Simulation summary

[r²SCAN] CsFeO4Ti (space group #46): heat of formation = -2.46 eV/atom
[r²SCAN] Co3Mn3Zn (space group #148): cell volume per atom = 12.0 Å^3/atom
[AFQMC on cohesion (against r²SCAN+rVV10)] rock-salt AgCl (space group Fm-3m): cohesive energy correction ΔE_coh from AFQMC = -0.12 eV/atom
[PBE] AsHHf (space group #194): magnetic moment per atom = 0.00 Bohr magnetons per atom